Calculated properties

Calculations on Lu₂O₃ (space group C2/m) with r2SCAN yield a magnetic moment of 0.00 Bohr magnetons per atom.